orthorhombic Co$_{2}$YLa (space group Amm2) | optB86b-vdW (remark: doubtful: it includes the strain energy of another functional's geometry) | energy of mixing from LaCo and YCo in the P63/mmc structure: 19.36 meV/atom